Simulation summary

formula	symmetry	case	theory	result
InHf3	Pm-3n	at p = 6 GPa	WC	density of states within about 0.2 eV of the Fermi level 0.824 states/eV per atom
Ga2InTi3	P4/mmm	-	hybrid DFT (HSE06)	density of states within about 0.2 eV of the Fermi level 0.442 states/eV per atom
WBaAs3	C2/m	-	DFT-PBEsol	density of states within about 0.2 eV of the Fermi level 0.424 states/eV per atom; shear modulus (Hill average) 20.06 GPa; Young's modulus (Hill average) 52.30 GPa; Poisson's ratio (Hill average) 0.304; longitudinal speed of sound in a polycrystal 3.308 km/s; transverse speed of sound in a polycrystal 1.756 km/s
SnCuHf	P6_3mc	-	SCAN+rVV10	density of states within about 0.2 eV of the Fermi level 0.350 states/eV per atom